At the r2SCAN+SOC level, Sc3AsS2Se4 (Cm, #8) shows a hole conductivity effective mass (directional harmonic mean) of 0.763 m0.